monoclinic HfO2(001) film with TaN(001) top and bottom electrodes, model's 2 Hf atoms bonded to five O in the monoclinic HfO2(001) in a stack
functional: PBEsol on r²SCAN geometries
remark: atoms' shifts narrowly missed their lab check; one small model of the interface; the stack has a lower, rebuilt form; the shift's zero is unsure by a few tenths of an eV; the frozen core made Hf's shifts 21% too large in test molecules
mean initial-state Hf 4f binding-energy shift (relative to the mean line 3 to 5.5 Å from the metal in the monoclinic HfO2(001)): -0.35 eV
lowest initial-state Hf 4f binding-energy shift (relative to the mean line 3 to 5.5 Å from the metal in the monoclinic HfO2(001)): -0.42 eV
highest initial-state Hf 4f binding-energy shift (relative to the mean line 3 to 5.5 Å from the metal in the monoclinic HfO2(001)): -0.27 eV